{"compound": "ordered ZrSi₀.₂₅Ge₁.₇₅", "space_group": "Cm, #8", "method": "r2SCAN", "ΔH_f [eV atom⁻¹]": -0.63}
{"compound": "Ti₂Rh", "space_group": "Fd3̄m, #227", "method": "PET-OMat-S (machine-learned potential)", "ΔH_f [eV atom⁻¹]": -0.07}
{"compound": "LaAg₃Si₂", "space_group": "Cmmm, #65", "method": "r2SCAN", "ΔH_f [eV atom⁻¹]": -0.17}
{"compound": "ordered Sn₀.₅Ge₀.₅Se₀.₅Te₀.₅", "space_group": "P2₁/m, #11", "method": "rVV10", "ΔH_f [eV atom⁻¹]": -0.23}
{"compound": "Al2B3As3Sb2", "space_group": "Imm2", "method": "MACE-MPA-0 (machine-learned potential)", "remark": "doubtful: it relaxed to a cell whose proportions differ from the given one's by over 8%", "ΔH_f [eV atom⁻¹]": 0.10}
{"compound": "KTl2AlF6", "space_group": "Fm-3m", "method": "PBEsol", "ΔH_f [eV atom⁻¹]": -2.72}
{"compound": "MgMoTeO₆", "space_group": "P312, #149", "method": "mBEEF", "ΔH_f [eV atom⁻¹]": -1.90}
{"compound": "Hg3Mg3S5Te", "space_group": "P3m1", "method": "PBEsol", "ΔH_f [eV atom⁻¹]": -0.77}
{"compound": "LaCuTe", "space_group": "P4/nmm, #129", "method": "PBEsol", "ΔH_f [eV atom⁻¹]": -0.69}
{"compound": "CdGaSbSe", "space_group": "R3m", "method": "r2SCAN", "ΔH_f [eV atom⁻¹]": -0.48}
{"compound": "HgGa₂PbBr₄", "space_group": "C2/m, #12", "method": "r2SCAN", "ΔH_f [eV atom⁻¹]": -0.73}
{"compound": "InSbO4", "space_group": "I-4", "method": "MACE-MPA-0 (machine-learned potential)", "remark": "doubtful: it relaxed to a cell whose proportions differ from the given one's by over 8%", "ΔH_f [eV atom⁻¹]": -1.38}
{"compound": "Sc₂S₃", "space_group": "C2/m, #12", "method": "r2SCAN", "ΔH_f [eV atom⁻¹]": -2.18, "expt.": "Sc2S3 (Fddd): formation enthalpy -1171.5 kJ/mol (298 K)"}
{"compound": "RuMoSi₄C₆", "space_group": "P3m1, #156", "method": "PBEsol", "ΔH_f [eV atom⁻¹]": 0.13}
{"compound": "Sr₂Mg₂HfScPd₄", "space_group": "C222, #21", "method": "optPBE-vdW", "ΔH_f [eV atom⁻¹]": -0.60}
{"compound": "orthorhombic MgGeN2", "space_group": "Pna21", "method": "r2SCAN", "ΔH_f [eV atom⁻¹]": -0.73}
{"compound": "Mg₂AgAlS₄", "space_group": "I4̄2m, #121", "method": "LDA", "remark": "doubtful: it includes the strain energy of another functional's geometry", "ΔH_f [eV atom⁻¹]": -1.18}
{"compound": "NaGeP", "space_group": "R3m", "method": "N12", "ΔH_f [eV atom⁻¹]": -0.24}
{"compound": "Ba₂Se₃", "space_group": "Cmc2₁, #36", "method": "WC", "ΔH_f [eV atom⁻¹]": -1.60}
{"compound": "Cd2PbS2Se", "space_group": "P1", "method": "PBEsol", "ΔH_f [eV atom⁻¹]": -0.52}
{"compound": "Li₂TeO₃", "space_group": "P321, #150", "method": "r2SCAN", "ΔH_f [eV atom⁻¹]": -1.57}
{"compound": "Sn₃Ge₃Se₄Te₂", "space_group": "Cm, #8", "method": "SOGGA", "ΔH_f [eV atom⁻¹]": -0.28}
{"compound": "Pb4SSe2Te", "space_group": "R3m", "method": "HSE06", "remark": "doubtful: it includes the strain energy of another functional's geometry", "ΔH_f [eV atom⁻¹]": -0.55}
{"compound": "MgHgTe2", "space_group": "I-42d", "method": "r2SCAN", "ΔH_f [eV atom⁻¹]": -0.62}